Calculated properties

PBEsol predicts that TaNbO$_5$ (Pmc2$_1$) (+2.4% (010) biaxial strain) has a min. optical phonon freq. at Γ (imag. as negative) of 30.16 1/cm, an average ε$_∞$ of 4.151 and a mean long-wavelength refractive index of 2.037. r2SCAN gives Cd$_3$ZnS$_4$ (P$\bar{4}$3m) a min. optical phonon freq. at Γ (imag. as negative) of 54.47 1/cm and an average ε$_∞$ of 5.516. PBEsol gives Y$_2$InAlN$_4$ (P2/m) a min. optical phonon freq. at Γ (imag. as negative) of 34.94 1/cm, an average ε$_∞$ of 8.338 and a mean long-wavelength refractive index of 2.888. MACE-MPA-0 (machine-learned potential) gives HfTiS$_4$ (I$\bar{4}$m2) a min. optical phonon freq. at Γ (imag. as negative) of -143.0 1/cm. MACE-MPA-0 (machine-learned potential) predicts that Sn$_3$Ge$_2$Si (P3m1) has a min. optical phonon freq. at Γ (imag. as negative) of 41.06 1/cm. PBE+D3(BJ) gives Bi$_2$Te$_3$ (dibismuth tritelluride) (R$\bar{3}$m) (-0.8% (0001) biaxial strain) a min. optical phonon freq. at Γ (imag. as negative) of 42.13 1/cm. PBEsol gives PdIn (Pm-3m) (-1% uniaxial strain along [001]) a min. optical phonon freq. at Γ (imag. as negative) of 144.1 1/cm. PET-OMat-S (machine-learned potential) gives hexagonal close-packed palladium a min. optical phonon freq. at Γ (imag. as negative) of 71.38 1/cm. PET-OMat-S (machine-learned potential) predicts that PdNi$_6$CuIn$_4$ (Pmm2) has a min. optical phonon freq. at Γ (imag. as negative) of -29.46 1/cm. PET-OMat-S (machine-learned potential) predicts that Cs$_5$Sr$_2$Bi$_3$ (I4/mmm) has a min. optical phonon freq. at Γ (imag. as negative) of 20.28 1/cm. PET-OMat-S+D3(BJ) (machine-learned potential) gives InTe (indium(II) telluride) (P$\bar{6}$m2) ((0001)-plane biaxial strain: +1.5%, cell clamped out of plane) a min. optical phonon freq. at Γ (imag. as negative) of 17.45 1/cm. SevenNet-0 (machine-learned potential) gives MnFe$_2$Ni (P3m1) a min. optical phonon freq. at Γ (imag. as negative) of 116.5 1/cm.